DFT results

With LDA, we obtain for the (11-20) surface of trigonal sodium strontium oxide (Na$_{2}$SrO$_{2}$) in #164 (film 5.6 angstroms in thickness) an E$_{vac}$ − E$_{CBM}$ of 1.8 eV.
Calculations on the (100) surface of Si2C in I-4m2 (8.1 Å film) with HSE06 (remark: doubtful: it includes the strain energy of another functional's geometry) yield a surface energy per unit area of 1.7 J/m2.
With BEEF-vdW, we obtain for the (010) surface of orthorhombic TaCo$_{6}$Al$_{5}$ intermetallic in #65 (film 18.3 angstroms in thickness) (remark: doubtful) an E$_{vac}$ − E$_{F}$ of 5.1 eV.
Calculations on the (110) surface of VPt4 in I4/m (13.0 Å film) with HSE06 (remark: doubtful: it includes the strain energy of another functional's geometry) yield a surface energy per unit area of 2.3 J/m2.
Calculations on a mercury-for-gallium substitution in cubic titanium gallium oxide (Ti$_{3}$Ga$_{2}$O) in #213 (1-in-8 replacement) with MACE-MPA-0 (machine-learned potential) yield a substitution energy of 1.0 eV.
With r2SCAN, we obtain for the (11-20) surface of hexagonal FePt$_{2}$ intermetallic in #194 (film 8.6 angstroms in thickness) an E$_{vac}$ − E$_{F}$ of 5.1 eV.
Calculations on a neutral Se vacancy (site 3 of 3) in WMo3Se6Te2 in P-6m2 (36-atom cell, from the pure elements) with OFR2 (remark: doubtful: it includes the strain energy of another functional's geometry) yield a formation energy E$_{f}$ of 3.3 eV.
As measured, ZnSiAs2 (I-42d) has a band gap of 1.74 eV (chalcopyrite, 298 K, pseudodirect). Calculations on chalcopyrite ZnSiAs$_{2}$ with HSE06 yield a calculated widest DOS gap near the Fermi level E$_{F}$ of 1.784 eV and a calculated occupied-unoccupied gap of 1.784 eV.
Calculations on an antimony-for-zinc substitution in cubic ordered ZnSe$_{0.25}$Te$_{0.75}$ in #215 (1-in-16 replacement) with LDA yield a total spin magnetic moment of the cell of 0.926 Bohr magnetons and a max. atomic spin moment m$_{s}$ of 0.557 Bohr magnetons.
With PBEsol, we obtain for Se substituting for S in a sheet of NbS2H (1 in 18) (remark: doubtful) an ionisation energy of 6.7 eV.
Calculations on cubic Hf$_{3}$Co intermetallic in #223 with MACE-MPA-0 (machine-learned potential) yield an atomic volume of 19 Å³ per atom.
Calculations on the (11-20) surface of trigonal Hf$_{3}$NbAl$_{2}$ intermetallic in #164 (film 9.5 angstroms in thickness) with SCAN+rVV10 (remark: doubtful: it includes the strain energy of another functional's geometry) yield a surface energy per unit area of 2.2 J/m2.